DFT results

BEEF-vdW on rescaled rev-vdW-DF2 geometries gives Al/Sc-terminated Al3Sc(111) with one Sc atom 2.6 Å below the surface replaced by Ru (remark: the same calculation in rev-vdW-DF2 missed its lab check on pure metals) an E_sub (Ru replacing Sc, solid Ru and Sc as references) of 0.69 eV and a segregation energy relative to the equivalent site 4.9 Å below the surface (negative if this site is favored) of -0.73 eV.
RPBE on rescaled rev-vdW-DF2 geometries gives N in place of one Al atom 5.8 Å below the Al-terminated RuAl(100) surface (N relaxes off the site) (remark: the same calculation in rev-vdW-DF2 missed its lab check on pure metals) a substitution energy of N for Al (N referenced to gas-phase NH3 minus 3/2 H2, Al to solid Al) of 4.95 eV.
BEEF-vdW on rescaled rev-vdW-DF2 geometries gives a single substitutional In impurity in the surface plane of Rh(100) (remark: the same calculation in rev-vdW-DF2 missed its lab check on pure metals) a substitution energy of In for Rh (In referenced to gas-phase InH3 minus 3/2 H2, Rh to solid Rh) of -3.62 eV and a segregation energy relative to the equivalent site 3.7 Å below the surface (negative if this site is favored) of -1.37 eV.
r2SCAN+rVV10 on rescaled rev-vdW-DF2 geometries gives substitutional P on one Si site 5.1 Å below the Si-terminated PtSi(011) surface (b < a < c setting) (remark: the same calculation in rev-vdW-DF2 missed its lab check on pure metals) a substitution energy of P for Si (P referenced to gas-phase PH3 minus 3/2 H2, Si to solid Si) of 0.89 eV.
RPBE on rescaled rev-vdW-DF2 geometries predicts that substitutional Al at a site 0.3 Å below the Ru(10-11) surface (remark: the same calculation in rev-vdW-DF2 missed its lab check on pure metals) has an E_sub (Al replacing Ru, solid Al and Ru as references) of -1.48 eV and a segregation energy relative to the equivalent site 4.4 Å below the surface (negative if this site is favored) of -0.78 eV.
rev-vdW-DF2 gives Mo in place of one Al atom 4.0 Å below the Al-terminated Al3Ta(110) surface (remark: this method missed its lab check on pure metals) an E_sub (Mo replacing Al, solid Mo and Al as references) of 1.38 eV.
r2SCAN+rVV10 on rescaled rev-vdW-DF2 geometries gives substitutional In on one Si site 1.5 Å below the Si-terminated CoSi2(111) surface (remark: the same calculation in rev-vdW-DF2 missed its lab check on pure metals; the thin clean slab is slightly more stable with its upper planes slid; metastable, as the impurity lies lower away from the site) a substitution energy of In for Si (In referenced to gas-phase InH3 minus 3/2 H2, Si to solid Si) of 0.27 eV and a segregation energy relative to the equivalent site 6.1 Å below the surface (negative if this site is favored) of 0.18 eV.
r2SCAN+rVV10 on rescaled rev-vdW-DF2 geometries predicts that substitutional Pt at the Ti site 1.8 Å below the Si-terminated C54-TiSi2(111) surface (axis convention a < b < c) (remark: the same calculation in rev-vdW-DF2 missed its lab check on pure metals; the clean surface is partly reconstructed) has an E_sub (Pt replacing Ti, solid Pt and Ti as references) of 1.20 eV and a segregation energy relative to the equivalent site 4.7 Å below the surface (negative if this site is favored) of -0.36 eV.
rev-vdW-DF2 predicts that substitutional Cu at a site 4.7 Å below the Al(111) surface (remark: this method missed its lab check on pure metals) has an E_sub (Cu replacing Al, solid Cu and Al as references) of -0.07 eV.
r2SCAN+rVV10 on rescaled rev-vdW-DF2 geometries gives substitutional Ru at a site 3.0 Å below the Mo(100) surface (remark: the same calculation in rev-vdW-DF2 missed its lab check on pure metals) an E_sub (Ru replacing Mo, solid Ru and Mo as references) of 0.60 eV and a segregation energy relative to the equivalent site 4.6 Å below the surface (negative if this site is favored) of 0.20 eV.
BEEF-vdW on rescaled rev-vdW-DF2 geometries predicts that W in place of one N atom 4.8 Å below the N-terminated ε-TaN(10-11) surface (W relaxes off the site) (remark: the same calculation in rev-vdW-DF2 missed its lab check on pure metals; metastable, as a structure with a displaced host atom lies over 1 eV lower) has a substitution energy (W taken from solid W, N returned to gaseous NH3 minus 3/2 H2) of 9.59 eV.
RPBE on r2SCAN geometries predicts that Cu at an Ta site in a-Ta2N (mean of the per-site values) (remark: not checked against measurements; a learned potential made the glass) has a substitution energy relative to bulk Cu and bulk Ta of 1.45 eV.
RPBE on rescaled rev-vdW-DF2 geometries gives one bromine atom incorporated on the aluminum sublattice of CoAl at 2.1 Å below the Al/Co-terminated (110) face (remark: the same calculation in rev-vdW-DF2 missed its lab check on pure metals) a Br_Al defect formation energy with chemical potentials fixed by gas-phase HBr minus ½ H2 for Br and the elemental solid for Al of 5.20 eV and a segregation energy relative to the equivalent site 4.1 Å below the surface (negative if this site is favored) of -0.72 eV.
r2SCAN+rVV10 on rescaled rev-vdW-DF2 geometries predicts that Co/Si-terminated CoSi(100) with one Si atom 3.0 Å below the surface replaced by Ni (remark: the same calculation in rev-vdW-DF2 missed its lab check on pure metals; the slab may have a lower magnetic state; the clean slab may be magnetic) has a substitutional formation energy referenced to ferromagnetic solid Ni and to solid Si of 1.79 eV.
r2SCAN+rVV10 on rescaled rev-vdW-DF2 geometries gives substitutional Mo on the Si site 3.1 Å below the Ni-terminated δ-Ni2Si(100) surface (b < a < c setting) (remark: the same calculation in rev-vdW-DF2 missed its lab check on pure metals; the clean slab may be magnetic) an E_sub (Mo replacing Si, solid Mo and Si as references) of 3.01 eV.
PBEsol on r2SCAN geometries gives Rh at an Zr site in a-Zr41Si11N48 (mean of the per-site values) (remark: not checked against measurements; a learned potential made the glass) a substitution energy relative to bulk Rh and bulk Zr of 3.06 eV.
BEEF-vdW on rescaled rev-vdW-DF2 geometries predicts that one nitrogen atom incorporated on the nickel sublattice of NiSi at 5.0 Å below the Ni/Si-terminated (010) face (lattice constants ordered b < a < c, nitrogen displaced from the site upon relaxation) (remark: the same calculation in rev-vdW-DF2 missed its lab check on pure metals) has an incorporation energy of N in place of Ni (N supplied by gaseous NH3 minus 3/2 H2, removed atom added to the ferromagnetic Ni crystal) of 3.00 eV.
BEEF-vdW on rescaled rev-vdW-DF2 geometries predicts that Hf in place of one Ti atom 2.2 Å below the Ti(0001) surface (remark: the same calculation in rev-vdW-DF2 missed its lab check on pure metals; magnetic, but relaxed without spin) has an E_sub (Hf replacing Ti, solid Hf and Ti as references) of 0.20 eV.
rev-vdW-DF2 gives a single I-for-Ir substitution 3.5 Å under the terminating Si plane of IrSi(011) (crystal axes b, a, c in order of increasing length) (remark: this method missed its lab check on pure metals; a whole plane shifted sideways, so it may depend on the slab's size; metastable, as a structure with a displaced host atom lies lower) an I_Ir defect formation energy with chemical potentials fixed by gas-phase HI minus ½ H2 for I and the elemental solid for Ir of 4.29 eV.
BEEF-vdW on rescaled rev-vdW-DF2 geometries gives Ru_Ni in FM Ni(111) (site depth 4.0 Å) (remark: the same calculation in rev-vdW-DF2 missed its lab check on pure metals) an E_sub (Ru from Ru(s), Ni to FM Ni(s)) of 0.45 eV.
rev-vdW-DF2 predicts that substitutional Ti on one Sc site 2.6 Å below the Sc-terminated ScSi(010) surface (axes c < a < b) (remark: this method missed its lab check on pure metals) has an E_sub (Ti replacing Sc, solid Ti and Sc as references) of 0.46 eV and a segregation energy relative to the equivalent site 4.8 Å below the surface (negative if this site is favored) of 0.01 eV.
RPBE on rescaled rev-vdW-DF2 geometries predicts that Si-terminated MnP-type RhSi(011) with one Si atom replaced by Hf at a depth of 4.2 Å (b < a < c setting) (remark: the same calculation in rev-vdW-DF2 missed its lab check on pure metals; a whole plane shifted sideways, so it may depend on the slab's size) has an E_sub (Hf replacing Si, solid Hf and Si as references) of 1.15 eV.
rev-vdW-DF2 gives Ag in place of one Al atom in the top plane of the Al-terminated Al3Ti(110) surface (remark: this method missed its lab check on pure metals) an E_sub (Ag replacing Al, solid Ag and Al as references) of 0.52 eV and a segregation energy relative to the equivalent site 5.4 Å below the surface (negative if this site is favored) of -0.44 eV.
BEEF-vdW on rescaled rev-vdW-DF2 geometries gives a single substitutional Al impurity in the surface plane of W(110) (remark: the same calculation in rev-vdW-DF2 missed its lab check on pure metals) an E_sub (Al replacing W, solid Al and W as references) of -1.01 eV and a segregation energy relative to the equivalent site 4.4 Å below the surface (negative if this site is favored) of -1.09 eV.